DFT results

crystal & symmetry & theory & result \\
\hline
Mn3Ni3Sn2 & R3m & r2SCAN meta-GGA & density of states at the Fermi energy including spin-orbit interaction 0.46 per eV per atom \\
SrAu2Al2 & I4/mmm & r2SCAN meta-GGA & density of states at the Fermi energy including spin-orbit interaction 0.46 per eV per atom \\
hexagonal ordered YTe0.25Se0.75 & P63/mmc, #194 & r2SCAN+rVV10 & density of states at the Fermi energy including spin-orbit interaction 0.37 per eV per atom \\
rhombohedral Ta4Ti & R-3m, #166 & r2SCAN meta-GGA & density of states at the Fermi energy including spin-orbit interaction 1.48 per eV per atom; cohesive energy including spin-orbit coupling 6.90 eV per atom \\
monoclinic PtPb2LiO6 & P21/c, #14 & r2SCAN meta-GGA & density of states at the Fermi energy including spin-orbit interaction 0.23 per eV per atom \\
orthorhombic WBiY2O8 & Cmmm, #65 & r2SCAN meta-GGA & density of states at the Fermi energy including spin-orbit interaction 0.16 per eV per atom \\
CaAu2Sn & Fm-3m & r2SCAN meta-GGA & density of states at the Fermi energy including spin-orbit interaction 0.36 per eV per atom \\
tetragonal PtRh6Fe & P4/mmm, #123 & r2SCAN meta-GGA & density of states at the Fermi energy including spin-orbit interaction 1.20 per eV per atom; cohesive energy including spin-orbit coupling 5.22 eV per atom \\
tetragonal AlW2Si & P4mm, #99 & r2SCAN meta-GGA & density of states at the Fermi energy including spin-orbit interaction 0.28 per eV per atom; cohesive energy including spin-orbit coupling 6.00 eV per atom \\
monoclinic AuLa4AsSe2 & P2/m, #10 & r2SCAN+rVV10 & density of states at the Fermi energy including spin-orbit interaction 0.71 per eV per atom \\
tetragonal Ni7HfAs2 & I4/mmm, #139 & r2SCAN meta-GGA & density of states at the Fermi energy including spin-orbit interaction 0.38 per eV per atom \\
Pt5GaSi & P4/mmm & r2SCAN meta-GGA & density of states at the Fermi energy including spin-orbit interaction 0.48 per eV per atom \\
Sc2Ir3Ge & R-3m & r2SCAN meta-GGA & density of states at the Fermi energy including spin-orbit interaction 0.65 per eV per atom \\
tetragonal Zn2HfMg & P4/mmm, #123 & r2SCAN meta-GGA & density of states at the Fermi energy including spin-orbit interaction 0.34 per eV per atom; cohesive energy including spin-orbit coupling 2.86 eV per atom \\
monoclinic YCa2Sr3Te6 & C2/m, #12 & r2SCAN+rVV10 & density of states at the Fermi energy including spin-orbit interaction 0.23 per eV per atom \\
hexagonal Hg4Na6Rb & P-6m2, #187 & r2SCAN meta-GGA & density of states at the Fermi energy including spin-orbit interaction 0.40 per eV per atom \\